Calculated properties

formula & system & method & remark & result \\
\hline
a-Al2O3 (7.2 OH/nm²) & reaction Mo(CO)6 → Mo(CO)5* + CO at a full inhibitor layer of iodoethane (bound by EtI + H* → C2H5* + HI; 4.5 per nm²), 10 Pa gas pressure, 1.11 nm² cell & transition-state theory on r2SCAN+rVV10 & not checked against measurements; no saddle was found; one patch of a glass that a learned potential made; the products lie above the transition state; the slab has a lower form; with estimated vibrations & lg of the reactive collision probability at the surface at 250 °C -18.9 \\
a free-standing (100) film of 6 cation layers cut from cubic (fluorite, Fm-3m) CeO2 & with 1 H2O taken up on each face per 29 Å² cell & r2SCAN+rVV10 & not checked against measurements & mean bond length in cation plane 1 from each surface, averaged over both sides 2.297 angstrom; mean bond length in cation plane 2 from each surface, averaged over both sides 2.346 angstrom; mean bond length in cation plane 3 from each surface, averaged over both sides 2.349 angstrom \\